Computed values

1. tetragonal Co₄Ti₅W in P4/mmm: r2SCAN enthalpy of formation -0.3 eV atom⁻¹
2. monoclinic Cr₃Li₄O₁₆Sn₅ in Cm: r2SCAN+U enthalpy of formation -2.1 eV atom⁻¹
3. TaW2MoB4 in Pmm2: r2SCAN enthalpy of formation -0.5 eV atom⁻¹
4. tetragonal Mn₃Pt₁₂Sc in P4/mmm: r2SCAN enthalpy of formation -0.7 eV atom⁻¹